DFT results

| crystal | space group | case | method | remark | result | lab value |
|---|---|---|---|---|---|---|
| orthorhombic LaGaO3 | Pnma, No. 62 | Co atom occupying a Ga lattice site, 1 of 8 replaced | DFT-HSE06 | doubtful: the run may have ended in a false, metastable or unconverged electronic or spin state | theoretical widest DOS gap near the Fermi level EF 2.934 eV | undoped LaGaO3 (orthorhombic perovskite, Pnma): band gap 4.4 eV |
| Cd2Zn2SSe3 | Amm2, No. 38 | - | DFT-PBEsol | - | theoretical widest DOS gap near the Fermi level EF 0.773 eV; theoretical E_LUMO − E_HOMO 0.773 eV | - |
| Na2TlFeO4 | P2/m | - | r2SCAN+rVV10 | - | theoretical widest DOS gap near the Fermi level EF 1.186 eV; theoretical E_LUMO − E_HOMO 1.186 eV | - |
| MgHgSi2P4 | I-4 | Cd substituting for Hg, 1 in 5 | DFT-HSE06 | - | theoretical widest DOS gap near the Fermi level EF 2.198 eV; theoretical E_LUMO − E_HOMO 2.198 eV | - |
| In2CrAlO6 | R3, No. 146 | - | HISS | - | theoretical widest DOS gap near the Fermi level EF 4.916 eV; theoretical E_LUMO − E_HOMO 4.916 eV; maximum site-projected spin moment 2.610 μB | - |
| InAl2As3 | P1, No. 1 | neutral As-site vacancy (site 4 of 6), calculated in a cell of 24 atoms | DFT-HSE06 | - | theoretical widest DOS gap near the Fermi level EF 0.208 eV; theoretical E_LUMO − E_HOMO 0.000 eV | - |
| MgMnC2O6 | R-3, No. 148 | Cu atom occupying a Mn lattice site, 1 of 4 replaced | DFT-HSE06 | doubtful | theoretical widest DOS gap near the Fermi level EF 3.136 eV; theoretical E_LUMO − E_HOMO 2.207 eV; total magnetization of the cell 14 μB; maximum site-projected spin moment 4.617 μB | - |
| InGaPAs | P-4m2, No. 115 | Sb atom occupying a P lattice site (next to 4 In), 1 of 8 replaced | DD-RSH-CAM | - | theoretical widest DOS gap near the Fermi level EF 1.030 eV; theoretical E_LUMO − E_HOMO 1.030 eV | - |
| HgZnSTe | I2_12_12_1, No. 24 | neutral Zn-site vacancy, calculated in a cell of 32 atoms | DFT-PBEsol | - | theoretical widest DOS gap near the Fermi level EF 0.487 eV; theoretical E_LUMO − E_HOMO 0.487 eV | - |
| Cd2ZnSeTe2 | Cm, No. 8 | As atom occupying a Se lattice site, 1 of 6 replaced | DFT-HSE06 | - | theoretical widest DOS gap near the Fermi level EF 1.459 eV; theoretical E_LUMO − E_HOMO 0.000 eV | - |
| K6O2ClBr | Cmmm, No. 65 | neutral interstitial He, calculated in a cell of 30 atoms | DFT-PBEsol | - | theoretical widest DOS gap near the Fermi level EF 1.146 eV; theoretical E_LUMO − E_HOMO 1.146 eV | - |
| K6MnTe4 | P6_3mc, No. 186 | neutral Te-site vacancy (7-fold site), calculated in a cell of 44 atoms | SCAN0 | doubtful | theoretical widest DOS gap near the Fermi level EF 1.546 eV | - |